First-principles data

We ran PET-OMat-S (machine-learned potential) on YInN₂ (No. 123) and found that its volume is 14 Å3/atom.